Simulation summary

Calculations on the band of the Ge-H stretch of GeH bonded to Ge and two Si (one mode per cell) at the reacting site before the step O-H* + SiMe3(NMe2) → O-SiMe3* + HNMe2 on Si0.5Ge0.5(100) with OH bonded to each dimer's Si and H bonded to its Ge, alternating from side to side along the dimer row (in-plane cell area of 1.2 nm²) with PBEsol (remark: one random arrangement of the alloy) yield a harmonic frequency of 1978 cm⁻¹.
With PBEsol on HSE06 geometries, we obtain for antisite silicon on the carbon sublattice neighboring titanium at the silicon position in 4H-SiC (4H polytype, charge +3, spin 1/2, on the quasi-cubic site of C and the quasi-cubic site of Si, about Cs symmetry, nucleus: Si with 4 C at 1.81 to 1.93 Å, 1 Ti at 2.29 Å and 3 Si at 2.41 to 2.45 Å, part of the defect, 2.29 Å from the atom with the most spin) (remark: the ground state is unsure; the isotropic part lacks core polarization) a Si-29 contact hyperfine constant of 4.34 MHz and an A_dip(²⁹Si) (A∥ = A_iso + 2A_dip) of -0.64 MHz.
With HSE06, we obtain for carbon at the oxygen position in monoclinic ZrO2 (P21/c, #14) (O site with Zr coordination number 4 and average bond distance 2.21 Å, supercell moment 0 μB for charge 0, 1 μB for charge -1, metastable atomic arrangement for charge 0) (remark: one charge is never the lowest (negative U); a lower electronic state was found; one vibration describes it poorly; from an extrapolated curve; such values missed their lab check) a Huang–Rhys factor S for relaxation in charge state -1 from the geometry of charge state 0 of 98.
With HSE06 on r2SCAN geometries, we obtain for a Zn atom (bonded to 4 O; 3.47 Å from the defect) at an O vacancy with two H 4.3 Å away (charge 0; as two H on metals; the missing O was bonded to 4 In; the metals nearest to the vacant site are In at 2.2 Å, In at 2.7 Å, In at 2.7 Å, In at 2.9 Å and Zn at 3.0 Å) in amorphous In-Zn oxide (In:Zn = 1:2) (remark: such values missed their lab check; a learned potential made the glass; includes a lasting rearrangement of the glass) a C_Q (e²qQ/h) of ⁶⁷Zn of 24.9 MHz.
Calculations on S_1 on clean AlN(10-10) with transition-state theory on PBEsol with r2SCAN+rVV10's prefactor (remark: the same calculation in r2SCAN+rVV10 missed its lab check on barriers; assumes that the spin changes freely along the path) yield a single-path hopping rate in the most favourable direction at 25 °C of 7.9e-14 s⁻¹, a single-path hopping rate in the most favourable direction at 100 °C of 1.5e-08 s⁻¹, a single-path hopping rate in the most favourable direction at 250 °C of 0.015 s⁻¹ and a single-path hopping rate in the most favourable direction at 400 °C of 33 s⁻¹.
With rev-vdW-DF2 on r2SCAN+rVV10 geometries, we obtain for one Sc atom on free-standing monolayer 1T-PtS2 with one S vacancy in the upper face (remark: not checked against measurements; at its deepest site the atom has taken the place of one Pt, which it pushed off; a lower state that displaces an atom of the sheet isn't counted) a penetration barrier through the sheet from the most stable site of 2.00 eV.
Calculations on Pt_2 on ML 1T-PtSe2 (most stable structure located, not reacted with the substrate) with rev-vdW-DF2 (remark: the same calculation in r2SCAN+rVV10 missed its lab check; rests on an intact structure that is metastable against reacting with the surface; the program warned about an electronic state) yield an Eb = (E_slab + n E_atom − E_cluster/slab)/n of 3.52 eV.
Calculations on the band of the O-H stretch of weakly hydrogen-bonded OH bonded to Si (the lower in wavenumber of 2 such; one mode per cell) at the reacting site before the step O-H* + Si(nPr)Cl3 → O-Si(nPr)Cl2* + HCl on α-cristobalite SiO2(101) with 4.9 single silanols per nm² (1.6 nm² cell) with rev-vdW-DF2 yield a mean internuclear distance r of the bonds taking part in the stretch of 0.981 angstrom.
Calculations on an additional lanthanum atom in the amorphous W50Si20N30 matrix (relaxed from the largest voids, site-averaged) with r2SCAN (remark: not checked against measurements; a learned potential made the glass) yield an E_sol vs. bulk La of -1.39 eV.
Calculations on an additional lanthanum atom in the amorphous TaB2 matrix (relaxed from the largest voids, site-averaged) with r2SCAN (remark: a learned potential made the glass) yield a q_Bader(La) at the energy minimum of 1.28 e, a VB(La), relaxed site of 17.5 Å^3, a magnetic moment of La at rest (not at a saddle point) of 0 μB and a shortest interatomic distance from La after relaxation of 2.52 angstrom.
Calculations on the ligand transfer F* + AlCl(CH3)2 → Cl* + AlF(CH3)2, which hands Cl to a top Al atom (originally bonded to 6 F; already with 2 Cl in place of as many F) on sixfold-coordinated site on the α-AlF3 (01-12) surface (surface area of 1.92 nm² per cell) with RPBE//r2SCAN+rVV10 (remark: not checked against measurements; the ligand ends on another atom) yield an overall reaction energy, separated reactants to separated products of 0.24 eV.
With r2SCAN+rVV10 with PBEsol's Born charges and ε∞, we obtain for rock-salt MgO with 1 Al and 1 Li on Mg sites in a 16-formula-unit supercell (lowest-energy arrangement among those sampled, no residual stress, space group I4/mmm, pseudocubic axes a ≤ b ≤ c, single domain, 0 K, constant-strain conditions) (remark: not checked against measurements; r2SCAN+rVV10 misses the rise in permittivity seen in real (Be,Mg)O films) an effective dielectric constant along the b axis over a ±1 MV/cm field range of 10.1, an electric-field-induced polarisation in the b direction under 1 MV/cm of 0.81 μC/cm2 and an energy storage density at 1 MV/cm along b of 0.40 J/cm³.